Calculated properties

| Crystal | Symmetry | Theory | Result |
|---|---|---|---|
| Cm$_3$AsS$_2$ | Immm | HSE06 | theoretical electronic band gap 0.00 eV |
| Co2HfNb4Se12 | C2/m | r2SCAN+rVV10 | electron occupation of the 3d subshell per cobalt atom 7.8; Co 3d-band center vs. E$_F$ (occupied states) -1.91 eV; electron occupation of the 5d subshell per hafnium atom 2.8; electron occupation of the 4d subshell per niobium atom 4.1; electron occupation of the 4p subshell per selenium atom 4.3; Se 4p-band center vs. E$_F$ (occupied states) -3.28 eV |
| Cs4 Ge2 S7 | C2/c | r2SCAN+rVV10 | volume per atom 32.5 Å^3/atom |
| Ga4 Ge2 Rh1 Sr1 | P4/mmm | r²SCAN | unscreened plasma energy of the conduction electrons 4.37 eV; minimum Drude plasma frequency over polarization directions 3.76 eV; lowest plasmon frequency 14.38 eV; plasmonic figure of merit −ε′/ε″ at 633 nm 0.05; solar absorptance at zero transmittance 40 %; VLT (10 nm film) 21 % |
| Ga5 Sc4 Zr1 | P4/mmm | r²SCAN | volume scaling exponent of the magnetic moment 0.80; bulk modulus of elasticity 88.9 GPa |
| Cu3 La4 O4 Se4 | I$\bar{4}$2m | r²SCAN | worst-axis resistivity scaling figure of merit ρ$_0$ × λ 178 ×10⁻¹⁶ Ω m² |
| Bi1 O14 P4 Ta1 | P2$_1$/c | r2SCAN shifted to the HSE06 gap | direct absorption edge (α = 1 μm⁻¹) 4.97 eV; theoretical E$_{onset}$ − E$_g$ 0.36 eV; direct absorption edge (α = 10 μm⁻¹) 5.11 eV; direct contribution to the absorption coefficient at 589 nm 0.00 per μm; limiting efficiency of a 0.5-micrometre-thick solar cell based on the direct absorption spectrum 0.0 % |
| SrNiN3 | C2/m | r2SCAN + SOC | valence-band spin-splitting energy 0.00 meV; α (VB spin splitting) 0.00 eV Å; conduction band spin-splitting energy 0.00 meV; spin-splitting coefficient α for conduction electrons 0.00 eV Å |
| Am1 F12 Zr2 | C2/m | r²SCAN | nearest-neighbour bond length d(Zr–F) 2.02 Å; nearest-neighbour bond length d(Am–F) 2.24 Å |
| Br6 Mg1 Sr2 | P2$_1$/c | r2SCAN+rVV10 | hole effective mass at 13 degrees from the crystallographic c direction 0.99 m0; hole effective mass along the b axis 3.1 m0; hole effective mass at 13° from the normal to the bc plane 3.4 m0 |
| Hf4N | Pm-3m | r²SCAN | R(450 nm) 46 %; R(550 nm) 47 %; R(633 nm) 54 %; R(650 nm) 54 % |
| Cl6 Gd1 Sc1 | C2 | HSE06 | theoretical electronic band gap 5.21 eV |